First-principles data

HSE06-D3(BJ)//r2SCAN+rVV10 with a ωB97M-V cluster correction gives the reaction O-SiH(NMe2)2* + NH2 → O-SiH(NMe2)(NMeCH2)* + NH3 (hydrogen abstraction by a radical; following O-H* + SiH(NMe2)3 → O-SiH(NMe2)2* + HNMe2; the grafted Si is bonded to one O of the surface) on α-cristobalite SiO2(101) with 4.9 single silanols per nm² (1.63 nm² cell) (remark: not checked against measurements; depends by tenths of an eV on whether the radical is hydrogen-bonded; depends on whether the radical takes a hydrogen bond) an activation energy from the adsorbed state of 0.44 eV, a transition-state energy relative to the separated reactants of 0.22 eV, a reverse activation energy relative to the adsorbed products of 1.06 eV and an overall activation energy (maximum energy increase from any state to any later state, including desorption) of 0.44 eV.